When Ta6CN2 (P-31m) is calculated with HSE06, the calculated bandgap energy is 0.00 eV. We ran r2SCAN+rVV10 on Zr3Sb (Pm-3n) and found that its net magnetic moment μ is 0.00 μB/atom. We ran PBEsol on Ti3Pd5 (P4/mmm) and found that its mean atomic volume is 15.0 Å3/atom. When a neutral Al monovacancy (V_Al) in AlCd2AgTe4 (I-42m) (Al-rich) is calculated with r2SCAN+rVV10, the E_form is 3.43 eV. We ran r2SCAN+U on Ni3K4O6 (P1) and found that its volumetric mass density is 3.37 g/cm^3 and its E_hull (compound itself excluded from the hull) is 1 meV per atom. We ran HSE06 on SrSeO4 (P21/c) and found that its calculated smallest valence-to-conduction band separation at the same k-point is 5.98 eV. We ran r2SCAN on CdCu2GeTe2S2 (Pmn2_1) and found that its volumetric mass density is 5.49 g/cm^3, its E_hull (compound itself excluded from the hull) is 47 meV per atom and its cohesive energy is 3.23 eV/atom. When InCuSiS4 (I-4) is calculated with an optimally tuned hybrid (PBE-based, with a spin-orbit correction), the offset of the lowest direct gap above the band gap, calculated with the optimally tuned hybrid is 0.07 eV. When TaScC (P-3m1) is calculated with r2SCAN, the bulk modulus B is 146 GPa. We ran r2SCAN on GaZn3Li (Cmcm) and found that its volumetric mass density is 6.02 g/cm^3, its E_hull (compound itself excluded from the hull) is 51 meV per atom, its cohesive energy is 1.89 eV/atom and its DOS at the Fermi level is 0.18 per eV per atom. When InBa2 (Pnma) is calculated with r2SCAN+rVV10 (remark: the magnetic order is undecided), the largest local moment is 0.09 μB, the net magnetization is 0.03 T and the absolute spin polarisation at the Fermi level is 12 %. When the (102) surface of AgHg2BSe4 (I-42m) is calculated with r2SCAN+rVV10, the surface energy σ is 0.34 J m⁻².